First-principles data

We ran DFT (r2SCAN) on AlGaIrNi [P4mm, tetragonal] and found that its magnitude of the Ir quadrupole coupling constant is 42.6 MHz and its highest-frequency Ir NQR line is 21.3 MHz. We ran GW (G0W0@r2SCAN) on SrAgP [P63/mmc] and found that its calculated smallest direct band-gap energy Eg,dir is 0.95 eV, its calculated Eg^SOC is 0.94 eV and its calculated spin-orbit-corrected direct band-gap energy is 0.94 eV. When ordered Hf0.5Zr0.5Ir [Cmcm, orthorhombic] is calculated with DFT (r2SCAN), the Vzz(Hf) is -5.25 ×10²¹ V/m², the Hf-site field-gradient asymmetry parameter is 0.30, the magnitude of the Hf quadrupole coupling constant is 428 MHz and the highest-frequency Hf NQR line is 90.9 MHz. When Mg5Ga2 on BeTe(110) is calculated with DFT (r2SCAN), the interfacial energy is -0.11 J/m². We ran r2SCAN + spin-orbit coupling on Zr6O11 [Pmm2, orthorhombic] (remark: The undoped crystal's own electrons and holes change the coefficient by 10 μV/K or more up to 10¹⁸ per cm³ at 600 K and up to 10¹⁹ at 900 K, and the second set's often at heavier doping and lower temperature too. Those values hang on the gap, and on giving electrons and holes the same relaxation time. r2SCAN usually makes a gap too narrow. HSE06 gives these bands a gap of 1.15 eV) and found that its σ/τ (undoped, 300 K) is 7.5e-06 ×10¹⁸ per Ω m s. When Ir3ErB2 [P6/mmm, hexagonal] is calculated with hybrid DFT (HSE06), the intrinsic carrier concentration ni at T = 300 K is 2.1e+21 cm⁻³, the intrinsic carrier concentration ni at T = 600 K is 2.1e+21 cm⁻³ and the intrinsic carrier concentration ni at T = 900 K is 2.3e+21 cm⁻³. When Y2RhZn [P4/mmm] is calculated with DFT (r2SCAN), the Y-site field-gradient asymmetry parameter is 0.00 and the Rh-site field-gradient asymmetry parameter is 0.00. When WTa [P21/m, monoclinic] is calculated with DFT (r2SCAN), the lowest plasmon excitation energy is 22.71 eV and the width of the energy range where the principal components of Re ε differ in sign is 0.00 eV. When the 189Os Mössbauer resonance in OsSc3C3 [Cmcm, orthorhombic] is calculated with DFT (r2SCAN), the Os quadrupole coupling constant is -30.13 mm/s, the Vzz(Os) is -42.3 ×10²¹ V/m² and the Os-site field-gradient asymmetry parameter is 0.45. We ran r2SCAN shifted to the HSE06 gap on RhK2F8 [C2/m, monoclinic] and found that its direct optical absorption onset E_onset at 10 μm⁻¹ is 4.36 eV. When conduction electrons in AlAuSe2 [P42/m, tetragonal] is calculated with HSE06 + spin-orbit coupling, the absolute Seebeck coefficient S(T = 900 K) at doping level N = 1e+18 cm⁻³ is -716 μV/K, the absolute Seebeck coefficient S(T = 900 K) at doping level N = 1e+19 cm⁻³ is -517 μV/K, the absolute Seebeck coefficient S(T = 900 K) at doping level N = 1e+20 cm⁻³ is -322 μV/K and the absolute Seebeck coefficient S(T = 900 K) at doping level N = 1e+21 cm⁻³ is -144 μV/K. We ran r2SCAN+rVV10 on Y4MgS2 [Cmcm] and found that its magnitude of the S quadrupole coupling constant is 1.64 MHz and its highest-frequency S NQR line is 0.884 MHz. We ran r2SCAN shifted to the HSE06 gap on SrPtIO6 [P312] and found that its n(0) is 2.35, its high-frequency relative permittivity is 5.52, its refractive index n (λ = 589 nm) is 2.15, its birefringence in the long-wavelength limit is 0.199, its birefringence (λ = 589 nm) is 0.431 and its direct optical absorption onset E_onset at 1 μm⁻¹ is 1.38 eV. We ran r2SCAN+rVV10 with HSE06 band edges on R-3m GeSb2Te4(0001) on Fm-3m Xe(111) (remark: this method missed its lab check) and found that its electron barrier from Xe into GeSb2Te4 is -3.43 eV. When IrNb14Ta [Cmmm, orthorhombic] is calculated with DFT (r2SCAN), the magnitude of the Ir quadrupole coupling constant is 57.2 MHz and the highest-frequency Ir NQR line is 30.4 MHz. We ran r2SCAN + spin-orbit coupling on Mg3MnS4 [P-43m] and found that its m_orb(Mn) for M ∥ a is 0.005 μB and its μ_orb of Mn (spins ∥ b) is 0.005 μB. We ran r2SCAN with HSE06 band edges on Mn_Sc in C-type Sc2O3 (24d site (0.29, 0, 0.25), growth conditions most favorable to the defect) and found that its formation energy at the VBM for charge state 0 is 0.53 eV. When Al2HgTe3Se [P1, triclinic] is calculated with r2SCAN+rVV10, the Vzz(Hg) is 9.84 ×10²¹ V/m², the Hg-site field-gradient asymmetry parameter is 0.55, the magnitude of the Hg quadrupole coupling constant is 92.1 MHz and the highest-frequency Hg NQR line is 48.3 MHz. We ran r2SCAN with HSE06 band edges on W_Ti in anatase TiO2 [I41/amd, tetragonal] (at the chemical potential limit most favorable to the defect) (remark: further charges may be stable) and found that its ΔHf (EF = E_VBM + Eg/2) is -2.78 eV. When Pt2Pd9Ni [P4/mmm, tetragonal] is calculated with r2SCAN + spin-orbit coupling, the magnetocrystalline anisotropy constant is 0.80 MJ/m³, the MAE is 0.88 meV per magnetic atom, the μ₀H_a is 5.9 T, the hardness parameter κ is 2.92 and the theoretical maximum energy product is 23 kJ/m³. We ran DFT (r2SCAN) on CaPdAuSi2 [I-4m2] and found that its Vzz(Au) is 1.64 ×10²¹ V/m², its Au-site field-gradient asymmetry parameter is 0.00, its magnitude of the Au quadrupole coupling constant is 21.7 MHz and its highest-frequency Au NQR line is 10.8 MHz. We ran r2SCAN + spin-orbit coupling on holes in Sr4Cu2O7 [P21/c] (remark: The undoped crystal's own electrons and holes change the coefficient by 10 μV/K or more up to 10¹⁹ per cm³ at 900 K, and the second set's often at heavier doping and lower temperature too. Those values hang on the gap, and on giving electrons and holes the same relaxation time. r2SCAN usually makes a gap too narrow) and found that its absolute Seebeck coefficient S(T = 300 K) at doping level N = 1e+21 cm⁻³ is 88 μV/K. When hole transport in In5CuSe4S4 [P-42m, tetragonal] is calculated with r2SCAN + spin-orbit coupling (remark: The undoped crystal's own electrons and holes change the coefficient by 10 μV/K or more up to 10¹⁹ per cm³ at 600 K and up to 10²⁰ at 900 K, and the second set's often at heavier doping and lower temperature too. Those values, of which some even have their sign reversed, hang on the gap, and on giving electrons and holes the same relaxation time. r2SCAN usually makes a gap too narrow. HSE06 gives these bands a gap of 1.34 eV; The holes are so heavy that they may hop rather than move in bands, which the calculation assumes), the (PF/τ)_max (300 K) is 15 ×10¹⁰ W/(m K² s) and the (PF/τ)_max (600 K) is 18 ×10¹⁰ W/(m K² s). When Sn8IrLa2 [P4/mmm, tetragonal] is calculated with DFT (r2SCAN), the magnitude of the Ir quadrupole coupling constant is 95.5 MHz and the highest-frequency Ir NQR line is 47.8 MHz.